DFT results

DFT (r2SCAN) gives Sm2O2S (P-3m1) an rms vibrational amplitude of samarium along a single axis at T = 0 K of 0.031 Å, an rms vibrational amplitude of oxygen along a single axis at T = 0 K of 0.054 Å and an rms vibrational amplitude of sulfur along a single axis at T = 0 K of 0.049 Å.
r²SCAN+rVV10 predicts that ikunolite (Bi4S3) (No. 166) has an rms vibrational amplitude of bismuth along a single axis at T = 0 K of 0.039 Å and an rms vibrational amplitude of sulfur along a single axis at T = 0 K of 0.059 Å.
DFT (r2SCAN) gives CaTi(BO3)2 (No. 148) an rms vibrational amplitude of calcium along a single axis at T = 0 K of 0.049 Å, an rms vibrational amplitude of titanium along a single axis at T = 0 K of 0.039 Å, an rms vibrational amplitude of boron along a single axis at T = 0 K of 0.052 Å and an rms vibrational amplitude of oxygen along a single axis at T = 0 K of 0.056 Å.
r²SCAN+U predicts that eveite Mn2(AsO4)(OH) has an rms vibrational amplitude of manganese along a single axis at T = 0 K of 0.046 Å, an rms vibrational amplitude of hydrogen along a single axis at T = 0 K of 0.142 Å, an rms vibrational amplitude of arsenic along a single axis at T = 0 K of 0.036 Å and an rms vibrational amplitude of oxygen along a single axis at T = 0 K of 0.062 Å.
DFT (r2SCAN) predicts that Ca3BN3 (No. 176) has an rms vibrational amplitude of calcium along a single axis at T = 0 K of 0.047 Å, an rms vibrational amplitude of boron along a single axis at T = 0 K of 0.054 Å and an rms vibrational amplitude of nitrogen along a single axis at T = 0 K of 0.057 Å.
r²SCAN+U predicts that MgGaVO4 (No. 91) has an rms vibrational amplitude of magnesium along a single axis at T = 0 K of 0.047 Å, an rms vibrational amplitude of gallium along a single axis at T = 0 K of 0.035 Å, an rms vibrational amplitude of vanadium along a single axis at T = 0 K of 0.036 Å and an rms vibrational amplitude of oxygen along a single axis at T = 0 K of 0.051 Å.
DFT (r2SCAN) predicts that MnCoRhGe (F-43m) has an rms vibrational amplitude of manganese along a single axis at T = 0 K of 0.039 Å, an rms vibrational amplitude of cobalt along a single axis at T = 0 K of 0.040 Å, an rms vibrational amplitude of rhodium along a single axis at T = 0 K of 0.034 Å and an rms vibrational amplitude of germanium along a single axis at T = 0 K of 0.038 Å.
r²SCAN+U predicts that CrTiMoO6 (No. 102) has an rms vibrational amplitude of chromium along a single axis at T = 0 K of 0.035 Å, an rms vibrational amplitude of titanium along a single axis at T = 0 K of 0.043 Å, an rms vibrational amplitude of molybdenum along a single axis at T = 0 K of 0.033 Å and an rms vibrational amplitude of oxygen along a single axis at T = 0 K of 0.053 Å.
r²SCAN+rVV10 gives KDyS2 (No. 166) an rms vibrational amplitude of potassium along a single axis at T = 0 K of 0.059 Å, an rms vibrational amplitude of dysprosium along a single axis at T = 0 K of 0.034 Å and an rms vibrational amplitude of sulfur along a single axis at T = 0 K of 0.051 Å.
DFT (r2SCAN) predicts that ScHf5N6 (No. 12) has an rms vibrational amplitude of scandium along a single axis at T = 0 K of 0.039 Å, an rms vibrational amplitude of hafnium along a single axis at T = 0 K of 0.027 Å and an rms vibrational amplitude of nitrogen along a single axis at T = 0 K of 0.050 Å.
DFT (r2SCAN) predicts that Y3CuSnS7 (No. 173) has an rms vibrational amplitude of yttrium along a single axis at T = 0 K of 0.043 Å, an rms vibrational amplitude of copper along a single axis at T = 0 K of 0.053 Å, an rms vibrational amplitude of tin along a single axis at T = 0 K of 0.038 Å and an rms vibrational amplitude of sulfur along a single axis at T = 0 K of 0.052 Å.
DFT (r2SCAN) gives Cs2NbF6 (No. 164) an rms vibrational amplitude of cesium along a single axis at T = 0 K of 0.048 Å, an rms vibrational amplitude of niobium along a single axis at T = 0 K of 0.042 Å and an rms vibrational amplitude of fluorine along a single axis at T = 0 K of 0.077 Å.
DFT (r2SCAN) gives Ba2RhOF6 (No. 9) an rms vibrational amplitude of barium along a single axis at T = 0 K of 0.038 Å, an rms vibrational amplitude of rhodium along a single axis at T = 0 K of 0.034 Å, an rms vibrational amplitude of oxygen along a single axis at T = 0 K of 0.058 Å and an rms vibrational amplitude of fluorine along a single axis at T = 0 K of 0.066 Å.
r²SCAN+U gives BaV10O15 (Cmce) an rms vibrational amplitude of barium along a single axis at T = 0 K of 0.040 Å, an rms vibrational amplitude of vanadium along a single axis at T = 0 K of 0.037 Å and an rms vibrational amplitude of oxygen along a single axis at T = 0 K of 0.052 Å.
DFT (r2SCAN) gives Sr2Zn2O2TeS (No. 156) an rms vibrational amplitude of strontium along a single axis at T = 0 K of 0.043 Å, an rms vibrational amplitude of zinc along a single axis at T = 0 K of 0.048 Å, an rms vibrational amplitude of oxygen along a single axis at T = 0 K of 0.059 Å, an rms vibrational amplitude of tellurium along a single axis at T = 0 K of 0.039 Å and an rms vibrational amplitude of sulfur along a single axis at T = 0 K of 0.053 Å.
DFT (r2SCAN) predicts that Zr3Ni3Sb4 (I-43d) has an rms vibrational amplitude of zirconium along a single axis at T = 0 K of 0.038 Å, an rms vibrational amplitude of nickel along a single axis at T = 0 K of 0.041 Å and an rms vibrational amplitude of antimony along a single axis at T = 0 K of 0.034 Å.